Calculated properties

Task: estimate the PBEsol+DMFT result for neutral hydrogen in an interstitial position in MnPd₂Au (space group P4/mmm) (periodic cell with 32 atoms).
Answer: largest lasting moment of a d shell in the paramagnet 4.130 μB and largest instantaneous moment of a d shell 4.204 μB